Crystal & Case & Functional & Average B–Si bond length (3 bonds of the defect B, 64-site supercell, single k-point) [Å] & Average S–Si bond length (3 bonds of the defect S, 64-site supercell, single k-point) [Å] \\
\hline
Si-I & substitutional S dopant complexed with a substitutional B dopant (SSi–BSi), q = 0, C3v & PBEsol at r2SCAN's lattice & 2.025 & 2.350 \\